Q: What does DFT-r2SCAN give for the (0001) surface of α-quartz SiO2 (space group P3_221, no. 154) (10.9 Å thin film)?
A: The IP is 8.70 eV.
In experiments on SiO2 (amorphous), the ionisation energy is 9.4 eV.

Task: estimate the MACE-MPA-0 (machine-learned potential) result for Au3CuSn4 (space group P-3m1).
Answer: lowest ω_opt(Γ) (< 0 if imaginary) 36.05 cm⁻¹

Task: estimate the DFT-PBEsol result for a neutral gold vacancy (V_Au) in PtAu (space group P4/mmm, no. 123) (32-atom cell, Pt-rich growth conditions).
Answer: formation energy 1.36 eV

Q: What does revPBE give for the (010) surface of TiGeO4 (space group Cmmm, no. 65) (12.9 Å thin film)?
A: The calculated electronic band gap is 1.43 eV.

Task: estimate the DFT-PBEsol result for the (100) surface of ordered W0.5Mo0.5Si2 (space group Cmmm, no. 65) (9.1 Å thin film).
Answer: DOS near EF (about ±0.2 eV) 0.483 states/eV per atom

Task: estimate the r²SCAN+D3(BJ) result for the (100) surface of ordered Cd0.5Hg0.5S (space group Pca2_1, no. 29) (7.2 Å thin film).
Answer: E_vac − E_CBM 4.38 eV

Task: estimate the DFT-r2SCAN result for a neutral silicon vacancy (Vac_Si) (next to 2 Mo, 5 Si, 2 V and 1 W) in VWMo2Si8 (space group I-4m2, no. 119) (24-atom host supercell).
Answer: DOS near EF (about ±0.4 eV) 0.430 states/eV per atom

Task: estimate the DFT-PBE result for nitrogen at the oxygen position (N_O) (site 6 of 6) in ordered W0.75Mo0.25O3 (space group P4, no. 75) (N doping level: 8.33%).
Answer: total spin magnetic moment of the cell 1 Bohr magnetons and max. atomic spin moment ms 0.215 Bohr magnetons

Task: estimate the optB86b-vdW result for phosphorus at the oxygen position (P_O) (3-fold site) in monoclinic HfO2 (site fraction 1/16).
Answer: total spin magnetic moment of the cell 1 Bohr magnetons and max. atomic spin moment ms 0.306 Bohr magnetons

Task: estimate the DFT (LDA) result for NbTi3C4 (space group R-3m, no. 166).
Answer: DOS near EF (about ±0.4 eV) 0.245 states/eV per atom

Task: estimate the DFT-PBEsol result for the (110) surface of ThSi2-type BaGe2 (5.0 Å thin film).
Answer: average nearest-neighbor distance ⟨dNN⟩ 2.753 Å, film thickness t from the outermost nuclear positions 3.629 Å and minimum interatomic distance 2.413 Å

Task: estimate the DFT-PBE result for a film, in (111) orientation, of Mg2Ge (~11 Å thick, outermost Mg replaced by Ca) (remark: doubtful).
Answer: electron work function 1.99 eV